Mo2ReSnS8 [#44] | rev-vdW-DF2 | average DOS within approximately ±0.4 eV of the Fermi level 0.119 states/eV per atom
W6Mo [#69], Ta replacing Mo, Ta doping level: 14.3% | r2SCAN | average DOS within approximately ±0.4 eV of the Fermi level 0.426 states/eV per atom
Pd3Cu5 [#65], neutral O interstitial, cell size N_atoms = 32 | PBEsol | average DOS within approximately ±0.4 eV of the Fermi level 0.573 states/eV per atom
Sc5GeTe5 [P-1] | PBEsol | average DOS within approximately ±0.4 eV of the Fermi level 0.296 states/eV per atom
ScCuSnSe2Te [#63], Tl replacing Sn, site fraction 1/6 | BEEF-vdW | average DOS within approximately ±0.4 eV of the Fermi level 0.168 states/eV per atom
Co3Si [#225], neutral Si-on-Co antisite defect (next to 8 Co), cell size N_atoms = 32 | HSE06 (remark: doubtful: the cells may be in different spin or electronic states, so their differences needn't come from the stated change) | average DOS within approximately ±0.4 eV of the Fermi level 0.135 states/eV per atom | degree of spin polarisation around EF 67.53 % | total spin magnetic moment of the cell 34.95 μB | highest spin magnetic moment among all atomic sites 2.202 μB
NbFePd14 [#123] | PBEsol | average DOS within approximately ±0.4 eV of the Fermi level 1.053 states/eV per atom | degree of spin polarisation around EF -9.14 % | highest spin magnetic moment among all atomic sites 3.309 μB
B2 CoGa [Pm-3m] | r2SCAN+SOC | average DOS within approximately ±0.4 eV of the Fermi level 0.588 states/eV per atom
Hf3Co4Ge4 [C2/m], W substituting for Hf (6-fold site), 1 in 9 | HSEsol | average DOS within approximately ±0.4 eV of the Fermi level 0.357 states/eV per atom
ruthenium metal [#166], neutral H interstitial, cell size N_atoms = 36 | PBEsol | average DOS within approximately ±0.4 eV of the Fermi level 0.854 states/eV per atom
Ba2Au3SnSb4 [#21] | SOGGA11 | average DOS within approximately ±0.4 eV of the Fermi level 0.329 states/eV per atom
B2 cobalt monoaluminide, Zn replacing Al, site fraction 1/16 | r2SCAN | average DOS within approximately ±0.4 eV of the Fermi level 0.380 states/eV per atom
HfZr2Pt2NiAl3 [#38] | r2SCAN+rVV10 | average DOS within approximately ±0.4 eV of the Fermi level 0.365 states/eV per atom
Mg2YGa4 [#15] | PBEsol | average DOS within approximately ±0.4 eV of the Fermi level 0.418 states/eV per atom | isotropic shear modulus μ (Hill approximation) 28.33 GPa | VRH-averaged elastic modulus E 73.92 GPa | Poisson's ratio (Hill) 0.304 | longitudinal wave velocity of the polycrystalline aggregate 4.448 km s⁻¹ | transverse sound velocity vt of the polycrystalline aggregate 2.358 km s⁻¹
ordered PtSe1.5Te0.5 [#10], Br replacing Te, site fraction 1/4 | rev-vdW-DF2 | average DOS within approximately ±0.4 eV of the Fermi level 0.344 states/eV per atom
CaAuAs [#157] | PBEsol | average DOS within approximately ±0.4 eV of the Fermi level 0.140 states/eV per atom
Ti2Ir6B [#225], neutral B vacancy defect, cell size N_atoms = 36 | r2SCAN+SOC | average DOS within approximately ±0.4 eV of the Fermi level 0.341 states/eV per atom
CaMgAu4In2 [#12] | PBEsol | average DOS within approximately ±0.4 eV of the Fermi level 0.324 states/eV per atom
Sc3Ir3Ge2Si [#157], neutral Ge vacancy defect, cell size N_atoms = 27 | HSE06 | average DOS within approximately ±0.4 eV of the Fermi level 0.358 states/eV per atom
Pd6S [#163] | r2SCAN+SOC | average DOS within approximately ±0.4 eV of the Fermi level 0.589 states/eV per atom
Ir3Si [#140], Cd replacing Ir (12-fold site), Cd doping level: 4.17% | PBEsol | average DOS within approximately ±0.4 eV of the Fermi level 0.514 states/eV per atom
AgAl7 [#123] | r2SCAN-L (remark: doubtful) | average DOS within approximately ±0.4 eV of the Fermi level 0.363 states/eV per atom
HfNbN2 [#187] | r2SCAN+SOC | average DOS within approximately ±0.4 eV of the Fermi level 0.286 states/eV per atom
Hf2TiSe3Te3 [P3m1], Bi substituting for Te (site 1 of 3), 1 in 12 | LDA | average DOS within approximately ±0.4 eV of the Fermi level 0.342 states/eV per atom